{"formula": "Cd2Zn4S5Se", "sg": "No. 156", "xc": "PBEsol+D3(BJ)", "calculated minimum direct band gap [eV]": 0.535}
{"formula": "TeAsCl", "sg": "No. 156", "xc": "GW (G0W0@r²SCAN)", "calculated minimum direct band gap [eV]": 1.946}